First-principles data

## ordered Sn₀.₂₅Si₀.₇₅ (P-4m2), cell parameters taken from GeSi₃
hybrid DFT (HSE06) results
remark: doubtful
calculated band gap E_g: 0.3 eV

## Ta₇Fe₆ (R-3m)
WC results
calculated band gap E_g: 0.0 eV